| compound | space group | method | mean distance from Bi to its 4 nearest neighbours [Å] |
|---|---|---|---|
| Zn2Sn2PBi2Sb | P1 | GGA-PBEsol | 2.819 |